First-principles data

Within r2SCAN+rVV10, KEuCl3 (R-3) is found to have a shear modulus of 6 GPa and a modulus of elasticity in tension of 16 GPa.

Within DFT (PBE), lead iodide (PbI2) (Cmce) is found to have a calculated lowest direct bandgap of 2.59 eV. When PbI2 (P-3m1) is measured, the band gap is 2.4 eV.

cerium tetraboride (CeB4) (P4/mbm) (no spin) was studied in r2SCAN meta-GGA, where its heat of formation equals -0.67 eV atom⁻¹.

H6Si5O7 (C2) was studied in DFT (PBE), where its net spin moment equals 0.00 μB per atom.